α-cristobalite silica, hole carriers by HSE06 with spin–orbit coupling -> thermopower S with 1e+18 carriers/cm³ at 300 K 595 μV K⁻¹, thermopower S with 1e+19 carriers/cm³ at 300 K 398 μV K⁻¹, thermopower S with 1e+20 carriers/cm³ at 300 K 216 μV K⁻¹, thermopower S with 1e+21 carriers/cm³ at 300 K 119 μV K⁻¹
tetragonal AlAg<sub>2</sub>BO<sub>4</sub> (I-4, tetragonal), mobile electrons by r²SCAN with spin–orbit coupling -> thermopower S with 1e+18 carriers/cm³ at 300 K -376 μV K⁻¹, thermopower S with 1e+19 carriers/cm³ at 300 K -188 μV K⁻¹, thermopower S with 1e+20 carriers/cm³ at 300 K -57 μV K⁻¹
tetragonal Ba<sub>2</sub>YNbO<sub>6</sub> (BYNO) (I4/m, tetragonal), hole carriers by r²SCAN with spin–orbit coupling -> thermopower S with 1e+18 carriers/cm³ at 300 K 775 μV K⁻¹, thermopower S with 1e+19 carriers/cm³ at 300 K 576 μV K⁻¹, thermopower S with 1e+20 carriers/cm³ at 300 K 378 μV K⁻¹, thermopower S with 1e+21 carriers/cm³ at 300 K 182 μV K⁻¹
rhombohedral Zn<sub>2</sub>SeS (R3m, rhombohedral), hole carriers by HSE06 with spin–orbit coupling -> thermopower S with 1e+18 carriers/cm³ at 300 K 424 μV K⁻¹, thermopower S with 1e+19 carriers/cm³ at 300 K 236 μV K⁻¹, thermopower S with 1e+20 carriers/cm³ at 300 K 104 μV K⁻¹, thermopower S with 1e+21 carriers/cm³ at 300 K 42 μV K⁻¹
tetragonal InCuPt<sub>2</sub> (P4/mmm, tetragonal), mobile electrons by r²SCAN with spin–orbit coupling (remark: The undoped crystal's own electrons and holes change the coefficient by 10 μV/K or more up to 10²¹ per cm³ at 300 K, up to 10²¹ at 600 K and up to 10²¹ at 900 K, and the second set's often at heavier doping and lower temperature too. Those values, of which some even have their sign reversed, hang on the overlap, and on giving electrons and holes the same relaxation time) -> thermopower S with 1e+18 carriers/cm³ at 300 K 1 μV K⁻¹, thermopower S with 1e+19 carriers/cm³ at 300 K 1 μV K⁻¹, thermopower S with 1e+20 carriers/cm³ at 300 K 1 μV K⁻¹, thermopower S with 1e+21 carriers/cm³ at 300 K 0 μV K⁻¹
perovskite potassium magnesium fluoride, hole carriers by HSE06 with spin–orbit coupling -> thermopower S with 1e+18 carriers/cm³ at 300 K 802 μV K⁻¹, thermopower S with 1e+19 carriers/cm³ at 300 K 604 μV K⁻¹, thermopower S with 1e+20 carriers/cm³ at 300 K 406 μV K⁻¹, thermopower S with 1e+21 carriers/cm³ at 300 K 211 μV K⁻¹
BiScV2O8 (P-3m1), holes by HSE06 with spin–orbit coupling -> thermopower S with 1e+18 carriers/cm³ at 300 K 659 μV K⁻¹, thermopower S with 1e+19 carriers/cm³ at 300 K 462 μV K⁻¹, thermopower S with 1e+20 carriers/cm³ at 300 K 268 μV K⁻¹, thermopower S with 1e+21 carriers/cm³ at 300 K 99 μV K⁻¹
γ-lithium thiophosphate, hole carriers by HSE06 with spin–orbit coupling -> thermopower S with 1e+18 carriers/cm³ at 300 K 571 μV K⁻¹, thermopower S with 1e+19 carriers/cm³ at 300 K 375 μV K⁻¹, thermopower S with 1e+20 carriers/cm³ at 300 K 201 μV K⁻¹, thermopower S with 1e+21 carriers/cm³ at 300 K 94 μV K⁻¹
Pb2As3O6Br (P21/m), electrons by HSE06 with spin–orbit coupling -> thermopower S with 1e+18 carriers/cm³ at 300 K -580 μV K⁻¹, thermopower S with 1e+19 carriers/cm³ at 300 K -383 μV K⁻¹, thermopower S with 1e+20 carriers/cm³ at 300 K -195 μV K⁻¹, thermopower S with 1e+21 carriers/cm³ at 300 K -64 μV K⁻¹
alpha-quartz GeO2 (P3121), holes by HSE06 with spin–orbit coupling (remark: The holes are so heavy that they may hop rather than move in bands, which the calculation assumes) -> thermopower S with 1e+18 carriers/cm³ at 300 K 838 μV K⁻¹, thermopower S with 1e+19 carriers/cm³ at 300 K 639 μV K⁻¹, thermopower S with 1e+20 carriers/cm³ at 300 K 441 μV K⁻¹, thermopower S with 1e+21 carriers/cm³ at 300 K 241 μV K⁻¹
monoclinic SnZnAsP (Cc, monoclinic), hole carriers by HSE06 with spin–orbit coupling -> thermopower S with 1e+18 carriers/cm³ at 300 K 404 μV K⁻¹, thermopower S with 1e+19 carriers/cm³ at 300 K 227 μV K⁻¹, thermopower S with 1e+20 carriers/cm³ at 300 K 108 μV K⁻¹, thermopower S with 1e+21 carriers/cm³ at 300 K 40 μV K⁻¹
cubic ZrHfBa<sub>2</sub>S<sub>6</sub> (Fm-3m, cubic), hole carriers by r²SCAN with spin–orbit coupling (remark: The undoped crystal's own electrons and holes change the coefficient by 10 μV/K or more up to 10¹⁹ per cm³ at 900 K, and the second set's often at heavier doping and lower temperature too. Those values, of which some even have their sign reversed, hang on the gap, and on giving electrons and holes the same relaxation time. r2SCAN usually makes a gap too narrow. HSE06 gives these bands a gap of 1.25 eV) -> thermopower S with 1e+18 carriers/cm³ at 300 K 622 μV K⁻¹, thermopower S with 1e+19 carriers/cm³ at 300 K 425 μV K⁻¹, thermopower S with 1e+20 carriers/cm³ at 300 K 239 μV K⁻¹, thermopower S with 1e+21 carriers/cm³ at 300 K 86 μV K⁻¹